Computed values

When KLuNiO3 (Cmcm) is calculated with r2SCAN+U, the V/N is 16 A^3/atom. When Fe5Al3 (Cmmm) is calculated with r2SCAN meta-GGA, the V/N is 13 A^3/atom.